Q: What does r2SCAN+rVV10//rev-vdW-DF2 give for the surface reaction N(CH3)2_ad → CH3NCH2_ad + H_ad on Si-terminated NbSi2(10-12) in the presence of 5.9 coadsorbed C per nm² (simulation cell of 1.53 nm² in the surface plane) (remark: the same calculation in rev-vdW-DF2 missed its lab check on clean surfaces' barriers; the surface itself rearranges; the layer rearranges into a lower form than its reference; the layer has a lower arrangement that the search missed; counts from the reactant's rearranged layer; the top may be too high, as its layer is in a higher form than the reactant's; the search may have missed a lower arrangement of the layer; the layer is metastable; a lower path, on which other bonds change too, may exist; the barrier may be too low, as DFT didn't follow the whole path)?
A: The ETS − EIS, with the adsorbed reactant as initial state is 1.54 eV.

Task: estimate the r2SCAN+rVV10 result for an N atom (in C4H13N2Si; bonded to 2 C and Si, and to Zn of the surface) of the adsorbed product of the step SiH(NMe2)3 → SiH(NMe2)2* + NMe2* on unfunctionalized (10-10) face of ZnO in the wurtzite structure (adsorption density 0.75 nm⁻²) (remark: the product may have lower forms).
Answer: r(N-C) 1.48 Å, r(N-Si) 1.81 Å, N(adsorbate)-Zn(surface) bond distance 2.07 Å and vertical distance above the highest heavy atom of the adsorbate-free surface 2.0 Å

Task: estimate the r²SCAN result for chlorine trapped by the carbon vacancy in Ti2AlC (P6_3/mmc, no. 194) (Cl coordinated by 6 Ti).
Answer: QTAIM atomic charge q(Cl) -1.19 e and Cl Bader volume 15.9 Å3

Q: What does HSE give for the Hf_Ge–H_i center in alpha-quartz germania (P3_121, no. 152) (charge 0, spin 1/2, about C1 symmetry, nucleus: O with 2 Ge at 1.73 to 1.80 Å, 1.8 Å from the atom with the most spin) (remark: this charge is never the stable one)?
A: The integrated p spin density inside the atomic PAW sphere is 0.118 electrons.

Q: What does r²SCAN give for an O atom (bonded to 1 In and 3 Zn; 3.16 Å from the defect) at an O vacancy holding one H (charge +1; as H on metal; the missing O was bonded to 2 In and 2 Zn; nearest metals Zn at 1.9 Å, In at 2.3 Å, Zn at 2.6 Å, In at 2.7 Å and Zn at 3.1 Å) in amorphous indium-zinc oxide (1:2 In:Zn) (remark: not checked against measurements; a learned potential made the glass; without the cell's charged background, about 0.2 eV higher per unit of positive charge; with the core hole its sign may differ)?
A: The initial-state O 1s core-level binding energy shift relative to the O average in the defect-free film is 0.15 eV and the initial-state chemical shift of the O 1s XPS binding energy from the same atom's defect-free value is 0.09 eV.

Q: What does HSE06 + transition-state theory with r2SCAN prefactors give for O-vacancy defect in a-In-Ga-Zn-O of metal composition In:Ga:Zn = 1:1:2 (atomic) (N = 162 atoms, sample 4) (remark: a learned potential made the glass; not checked against measurements; corrected for the glass's own relaxation)?
A: The log10 diffusion coefficient (cm²/s) of the defect with charge +2 at T = 100 °C is -17.8, the log10 diffusion coefficient (cm²/s) of the defect with charge +2 at T = 200 °C is -14.5, the log10 diffusion coefficient (cm²/s) of the defect with charge +2 at T = 300 °C is -12.3 and the log10 diffusion coefficient (cm²/s) of the defect with charge +2 at T = 400 °C is -10.8.

Q: What does RPBE give for grain-boundary diffusion of B in the fcc Ir Σ5 (001) twist boundary (remark: the same calculation in r2SCAN missed its lab check)?
A: The Q ∥ [-130] (incl. any defect formation) is 1.65 eV.

Task: estimate the PBEsol on HSE06 geometries result for the Ca_Ga–Li_Ga center in β-gallium(III) oxide (charge 0, spin 1/2, on the Ga site with 4 O at a mean 1.84 Å and the Ga site with 6 O at a mean 2.00 Å, about C1 symmetry, nucleus: Ca with 6 O at 2.15 to 2.44 Å, part of the defect, 2.43 Å from the atom with the most spin) (remark: the isotropic part lacks core polarization).
Answer: isotropic ⁴³Ca hyperfine coupling a 0.85 MHz and anisotropic ⁴³Ca hyperfine constant b (A∥ = a + 2b) -0.23 MHz

Task: estimate the rev-vdW-DF2 result for the band of the antisymmetric N-C stretch of CH3 bonded to N (the higher in wavenumber of 2 such; one mode per cell) at the reacting site after the step SiMe2(NMe2)2 → SiMe2(NMe2)* + NMe2* on bare α-Al2O3(0001) (1.4 nm² cell) (remark: other bonds also changed, which the equation doesn't show; the product may have lower forms).
Answer: mean bond distance of the stretching bonds 1.447 Å

Task: estimate the transition-state theory with Eckart tunneling on CCSD(T)//ωB97X-D3(BJ) result for the protonolysis reaction SiBr4(g) + CH3SH(g) → SiBr3SCH3(g) + HBr(g) (remark: the same calculation in ωB97M-V missed its lab check on rates; part of the path wasn't followed, so the barrier may be higher; its basis overbinds saddles with such heavy atoms, so the barrier is probably too low).
Answer: log₁₀[k∞(100 °C)/(cm³ molec⁻¹ s⁻¹)] -31.1, log₁₀[k∞(200 °C)/(cm³ molec⁻¹ s⁻¹)] -27.5, log₁₀[k∞(300 °C)/(cm³ molec⁻¹ s⁻¹)] -25.2 and log₁₀[k∞(400 °C)/(cm³ molec⁻¹ s⁻¹)] -23.5

Q: What does RPBE//rev-vdW-DF2 give for the reaction Mo(NH2)(CO)4* → Mo(NH)(CO)4* + H* on Mo/N-terminated β-Mo2N(001) (remark: this method puts whole depositions too far uphill; a ligand is bound by another atom than usual)?
A: The energy of reaction with all species adsorbed separately is 0.58 eV.

Q: What does r²SCAN give for an O atom (bonded to 3 Ga; 3.34 Å from the defect) at an O vacancy holding one H (charge +1; as H on metal; the missing O was bonded to 2 Ga and 1 Zn; nearest metals Ga at 1.6 Å, Zn at 2.3 Å, Ga at 2.8 Å, Ga at 2.8 Å and Ga at 3.2 Å) in amorphous gallium-zinc oxide (5:1 Ga:Zn) (remark: such values missed their lab check; a learned potential made the glass)?
A: The ¹⁷O quadrupolar coupling constant C_Q is 5.47 MHz and the quadrupolar asymmetry parameter ηQ is 0.50.

Q: What does ωB97X-D3(BJ) give for the protonolysis reaction RhF6(g) + CH3CH2OH(g) → Rh(CH3CH2O)F5(g) + HF(g) (remark: spin-contaminated; a ground state's spin is unsure; a species has a lower, rearranged form)?
A: The new Rh–O bond length in the first product is 2.03 Å, the BO_Mayer(Rh–O) of the new bond in product 1 is 0.52 and the Hirshfeld atomic charge of rhodium in product 1 is 0.88 e.

Q: What does GGA-PBEsol give for t-Hf0.5Zr0.5O2:Y (P42/nmc) with 12.5% Y on the cation sublattice and 3.12% charge-compensating V_O on the O sublattice (on a (001) polar-phase template at -2% epitaxial strain, in its own energetically favored orientation, one Hf14Zr14Y4O62 quasirandom configuration) (remark: the same calculation in r2SCAN+rVV10 missed its lab check)?
A: The energy relative to the polar orthorhombic Pca2_1 film is -25.4 meV per formula unit.

Q: What does r²SCAN give for one additional Ni atom in an amorphous SiOₓ network with x = 1.5 (charge state 0, ground-state site in each structural model, averaged over models) (remark: this method missed its lab check; the glass is a bond-switching model)?
A: The dNN of Ni is 2.11 Å.

Q: What does r2SCAN ΔSCF on r2SCAN+rVV10 geometries give for a C atom (in C7H20NSi, which has no bond to the surface; bonded to 3 H and Si; C-Si 1.85 Å; one of 2 alike) of reacted SiMe3(NEt2) (turned into C7H20NSi (with H from the slab, with no bond to the surface)) on hydroxyl-covered anatase TiO2(001) with a terminal OH density of 4.7 × 10¹⁴ cm⁻² (adsorption density 0.78 nm⁻²) (remark: not checked against measurements; the real surface's full reconstruction is left out; other products may be lower)?
A: The core-level C 1s binding-energy shift (relative to C bonded to 3 H and Si in gaseous SiMe3(NEt2)) is 0.63 eV, the initial-state part of the C 1s shift (relative to C bonded to 3 H and Si in gaseous SiMe3(NEt2)) is 1.65 eV and the final-state (screening) part of the C 1s shift (relative to C bonded to 3 H and Si in gaseous SiMe3(NEt2)) is -1.02 eV.

Task: estimate the r2SCAN + spin-orbit coupling result for Lu7Pd2Te2 (Imm2) (r2SCAN structure, axes a < c < b).
Answer: ballistic conductance per unit area across the (111) plane 0.412 ×10¹⁵ S/m²

Task: estimate the binary-encounter-Bethe (BEB) theory on Hartree-Fock orbitals with an ωB97M-V threshold result for gaseous BiBr2 (name: bismuth dibromide) (remark: this method missed its lab check).
Answer: maximum total ionisation cross section by electron impact 12.8 Å²

Q: What does r2SCAN on HSE06 geometries give for the As_N–As_N center in hexagonal gallium nitride (charge +1, spin 1/2, about Cs symmetry, nucleus: Ga with 3 N at 1.92 to 1.93 Å and 1 As at 2.28 Å, 2.28 Å from the atom with the most spin, mean of 2 alike) (remark: the isotropic part lacks core polarization; in a test radical the isotropic part was over 25% off the all-electron value)?
A: The isotropic hyperfine parameter a(⁶⁹Ga) is -25.6 MHz and the b(⁶⁹Ga) (axial hf term, A∥ = a + 2b) is -1.45 MHz.

Task: estimate the PBE0-D3(BJ)/SMD//B3LYP-D4 result for the Si(OH)3-SiH2SiH3 + HO2⁻ reaction in water (Si–Si bond oxidation, silicon cluster model) (3 extra explicit H2O, [etchant] = 1 M, multistep oxidation pathway) (remark: this method missed its lab check).
Answer: Gibbs free energy of association of the separated reactants into the reactant complex at 25 °C -22.8 kJ mol⁻¹, ΔG_TS1 relative to the sum of the isolated reactants (Si–O bond making, T = 25 °C) 19.7 kJ mol⁻¹, ΔGIM relative to the sum of the isolated reactants (adduct intermediate, T = 25 °C) 1.8 kJ mol⁻¹, TS2 free energy relative to the sum of the isolated reactants (Si-O forms as Si-Si and O-O break with H transfer, T = 25 °C) 18.2 kJ mol⁻¹ and Gibbs energy ΔG of the post-reactive complex relative to the reactants at infinite separation (25 °C) -526.6 kJ mol⁻¹

Q: What does rev-vdW-DF2 give for the band of the Hf-N stretch of N bonded to two C and Hf (one mode per cell) at the reacting site after the step (O)2Hf(NEtMe)2* + H2O → (O)2Hf(NEtMe)(OH)* + HNEtMe (earlier: Hf(NEtMe)4 binds at O-H and loses NEtMe as HNEtMe, then the grafted group loses NEtMe as HNEtMe to another O-H) on amorphous SiO2 with 4.1 OH per nm² (1.5 nm² cell) (remark: such values missed their lab check in r2SCAN+rVV10; one small patch, and a learned potential made the glass; the product may have lower forms; less sure, as it couples to atoms that were held)?
A: The harmonic vibrational frequency is 565 1/cm.

Task: estimate the HSE result for a Si vacancy with added H near the interface of nitrided SiO2 on 4H-SiC(11-20) (2.2 Å deep in the 4H-SiC, measured from interface 1) (remark: one site in one model; a metastable level; the passivant doesn't stay bonded at the defect; the defect moves or rebonds away from this site; includes a wider rearrangement of the stack; its depth differs with its charge; a broken-symmetry spin state; this method missed its lab check).
Answer: trap energy ET − EV for the +1/0 transition, with EV of 4H-SiC 0.61 eV

Task: estimate the LDA result for Ti-doped antipolar orthorhombic Pbca HfO2 with 12.5% of the cation sites occupied by Ti (on a (111) polar-phase template at -2% epitaxial strain, in its own energetically favored orientation, one Hf28Ti4O64 quasirandom configuration) (remark: not checked against measurements).
Answer: pseudocubic short-axis length 4.879 Å, pseudocubic lattice parameter bpc, with apc ≤ bpc ≤ cpc 4.935 Å and largest pseudocubic lattice parameter 5.110 Å

Q: What does r2SCAN+rVV10 with HSE06 band edges give for interstitial Ti in Mg3CdTe4 (P-43m) (an ordered alloy) (remark: a lower state may be missing; a charge may not be stable; a further charge may be stable)?
A: The most positive stable charge state is 3 e.

Q: What does transition-state theory on HSE06-D3(BJ)//r2SCAN+rVV10 with a CCSD(T) cluster correction give for the etch step (*Si)(*SiF)SiF2 + H2O(g) → (*Si)SiF2(OH) + *SiHF (H2O breaking the Si-Si chain bond; once the site has reacted with 1 F2) on Si(110), with one F on each top Si atom (1.25 nm² cell) (remark: r2SCAN+rVV10 missed its lab check on barriers)?
A: The log10 of the rate of passage through the TS in s⁻¹ per free site from the gas-phase reactant at 1 Torr and 25 °C is -21.6, the log10 of the rate of passage through the TS in s⁻¹ per free site from the gas-phase reactant at 1 Torr and 250 °C is -11.6, the log10 of the rate of passage through the TS in s⁻¹ per free site from the gas-phase reactant at 1 Torr and 600 °C is -6.1, the base-10 logarithm of the first-order rate constant in s⁻¹ for reaction of the adsorbed reactant at 25 °C is -17.0, the base-10 logarithm of the first-order rate constant in s⁻¹ for reaction of the adsorbed reactant at 250 °C is -4.7 and the base-10 logarithm of the first-order rate constant in s⁻¹ for reaction of the adsorbed reactant at 600 °C is 1.8.

Q: What does HSE give for the Ge_Bi defect in rhombohedral bismuth(III) selenide (R-3m, no. 166) (remark: this method missed its lab check)?
A: The most positive stable charge state is 1 e and the lowest stable net charge is -1 e.

Task: estimate the r2SCAN+rVV10 result for the band of the symmetric stretch of H bonded to Mo and Si (mixed with the antisymmetric stretch of H bonded to Mo and Si; 2 modes per cell) at the reacting site after the step SiH2Cl2 → SiH2Cl* + Cl* on clean Mo(110) surface (lateral cell size 1.1 nm²) (remark: such values missed their lab check in r2SCAN+rVV10; the product may have lower forms).
Answer: harmonic vibrational frequency (intensity-weighted average) 1547 1/cm and ω_harm (D in place of H) 1100 1/cm

Q: What does r2SCAN+rVV10 give for an antiparallel bilayer of GaSe-type InS midway between AbbA BaaB and AbbA CbbC stacking (sites lettered from the bottom, anions in capitals) (remark: not checked against measurements)?
A: The stacking energy relative to AbbA BaaB is 20.95 meV per unit cell and the vertical separation between the closest atomic planes of neighboring layers is 3.158 Å.

Task: estimate the rev-vdW-DF2//r2SCAN+rVV10 result for the removal of one surface atom as Ta(g) on initially unpassivated tantalum (110) surface with chlorine adsorbed to an areal density of 6.5 atoms/nm² (lateral cell area of 0.92 nm²) (remark: not checked against measurements; an upper bound).
Answer: ΔE_removal at the most favorable site found, with any ligands drawn from the surface 9.27 eV

Q: What does r2SCAN+rVV10//rev-vdW-DF2 give for the reaction CH3OH* → CH3* + OH* on Ru(0001) precovered with 1.9 (MeCp) per nm² (simulation cell of 1.59 nm² in the surface plane) (remark: the same calculation in rev-vdW-DF2 missed its lab check on clean surfaces' barriers; the clean surface's cell may differ in width)?
A: The change in transition-state energy from the clean surface, with both energies relative to the gas is -0.20 eV.

Task: estimate the optB88-vdW//rev-vdW-DF2 result for adsorbed Si2H6 on the Si-terminated tetragonal-phase MoSi2(112) slab with a preadsorbed PF3 coverage of 4.0 nm⁻² (simulation cell of 1.24 nm² in the surface plane) (remark: the same calculation in rev-vdW-DF2 missed its lab check on clean surfaces; the surface itself rearranges; the layer rearranges into a lower form than its reference; an adsorbed state may be short-lived; the layer has a lower arrangement that the search missed; the search may have missed a lower arrangement of the layer).
Answer: chemisorption or physisorption energy (negative if bound) -0.63 eV and adsorption energy penalty vs. the clean surface (positive = weaker binding) -0.17 eV

Task: estimate the BEEF-vdW + harmonic transition-state theory on rescaled rev-vdW-DF2 geometries and vibrations result for diffusion of O toward the bulk at the Si/Ti-terminated Ti5Si3(0001) surface (5 O adatoms per cell (10.4 per nm²), the least tightly bound one going from its lowest-energy adsorbed state to its lowest-energy absorbed state up to 2.15 Å deep, the rest staying on the surface) (remark: not checked against measurements; metastable, as a structure with one of the layer's atoms under the surface lies lower; the saddle leads to a state with another adatom moved).
Answer: log₁₀(k/s⁻¹) at 200 °C 5.6, log₁₀(k/s⁻¹) at 300 °C 6.9 and log₁₀(k/s⁻¹) at 400 °C 7.8